| crystal | method | remark | 0 K dissociation energy [eV] |
|---|---|---|---|
| the gas-phase dissociation Ti(OEt)4⁻ → Ti(OEt)3 + OEt⁻ | ωB97M-V//ωB97X-D3(BJ) | not checked against measurements | 2.87 |
| cleavage of free ClF2⁺ into ClF and F with the charge retained on the F fragment | ωB97M-V//ωB97X-D3(BJ) | not checked against measurements | 7.48 |
| the gas-phase dissociation InMe(PH3)⁻ → In(PH3) + CH3⁻ | ωB97M-V//ωB97X-D3(BJ) | not checked against measurements; more diffuse functions might bind the anion more | 2.30 |
| gas-phase dissociation WCp2H⁻ → WCpH⁻ + Cp | ωB97M-V//ωB97X-D3(BJ) | not checked against measurements | 5.14 |
| the gas-phase dissociation CO⁺ → C⁺ + O | ωB97M-V//ωB97X-D3(BJ) | not checked against measurements | 8.22 |
| anion dissociation (TaHF⁻ → TaF + H⁻, gas phase) | ωB97M-V//ωB97X-D3(BJ) | not checked against measurements | 3.09 |
| gas-phase dissociation GeMe3(NH2)⁺ → GeMe3 + NH2⁺ | ωB97M-V//ωB97X-D3(BJ) | not checked against measurements | 6.47 |
| H⁻ + InH(OH2) dissociation channel of the weakly bound gas-phase adduct InH2(OH2)⁻ | ωB97M-V//ωB97X-D3(BJ) | not checked against measurements | 2.29 |